Simulation summary

| crystal | space group | method | remark | result |
|---|---|---|---|---|
| Au1 Cl1 I2 Na4 | P2/m | HSE06 | - | calculated VBM–CBM gap 2.9 eV |
| Al2 La1 Mg1 | P4/mmm | optPBE-vdW | without LO-TO splitting | maximum zone-center phonon frequency (no LO-TO splitting) 220 1/cm |
| Al2 Ti2 Zr1 | P4/mbm | r2SCAN | - | cell volume per atom 18 A^3/atom |
| Ca4 Mg1 S3 Te2 | Imm2 | HSE06 | - | frequency of the highest optical mode at Γ in the computed cell 312.6 1/cm |